Calculated properties

At the r²SCAN level, the (201) surface of As2TeSe2 (No. 12) shows a γ_surf of 0.08 J/m2.

According to r²SCAN+rVV10, the (102) surface of Hg3BeTe4 (mercury beryllium telluride) (No. 121) has a γ_surf of 0.31 J/m2.

According to r²SCAN, the (13-3) surface of monoclinic gallium sesquiselenide has a γ_surf of 0.46 J/m2.

According to r²SCAN, the (001) surface of tetragonal diplatinum silicide has a γ_surf of 1.53 J/m2.

According to r²SCAN, the (105) surface of Ti-Cu compound Ti2Cu (No. 139) has a γ_surf of 2.19 J/m2.

At the r²SCAN level, the (213) surface of RbHCl2 (No. 140) shows a γ_surf of 0.16 J/m2.

At the r²SCAN level, the (101) surface of Li-Ca-Bi compound LiCaBi (No. 62) shows a γ_surf of 0.70 J/m2.

At the r²SCAN level, the (10-10) surface of Ca-Ni-Zn compound CaNi3Zn2 (No. 191) (no spin) shows a γ_surf of 1.44 J/m2.

According to r²SCAN, the (101) surface of SiPN3 (No. 31) (remark: may be polar) has a γ_surf of 1.52 J/m2.

At the r²SCAN level, the (110) surface of Ruddlesden–Popper Sr3Ti2O7 (I4/mmm) shows a γ_surf of 1.08 J/m2.

At the r²SCAN level, the (10-14) surface of PrTiN2 (praseodymium titanium nitride) (No. 166) shows a γ_surf of 0.74 J/m2.

At the r²SCAN level, the (2-1-16) surface of PbZnF6 (lead zinc fluoride) (No. 148) shows a γ_surf of 0.54 J/m2.

At the r²SCAN level, the (10-10) surface of Mn2AlC (manganese aluminum carbide) (No. 194) shows a γ_surf of 1.71 J/m2.

At the r²SCAN level, the (11-1) surface of Mg2Ge2As3P (No. 5) shows a γ_surf of 0.70 J/m2.

At the r²SCAN level, the (111) surface of TiCoPt (P4/nmm) shows a γ_surf of 1.90 J/m2.

At the r²SCAN level, the (211) surface of HoVB4 (holmium vanadium boride) (No. 55) shows a γ_surf of 2.53 J/m2.

According to r²SCAN, the (001) surface of β-cadmium diphosphide has a γ_surf of 0.49 J/m2.

According to r²SCAN, the (100) surface of cubic CoZrF6 (Fm-3m) (remark: may be polar) has a γ_surf of 1.14 J/m2.

According to r²SCAN, the (110) surface of NbGaGe (niobium gallium germanide) (No. 43) has a γ_surf of 1.66 J/m2.

According to r²SCAN, the (105) surface of Mn-Fe compound MnFe7 (No. 139) has a γ_surf of 2.39 J/m2.

According to r²SCAN, the (010) surface of Hf2Zn3 (Cmcm) has a γ_surf of 1.79 J/m2.

At the r²SCAN level, the (0001) surface of T2-MgAl2C2 (No. 164) shows a γ_surf of 1.36 J/m2.

At the r²SCAN level, the (100) surface of δ′-Ti2N (I41/amd) shows a γ_surf of 2.04 J/m2.

According to r²SCAN, the (021) surface of ZrSnTe4 (Cmc21) has a γ_surf of 0.15 J/m2.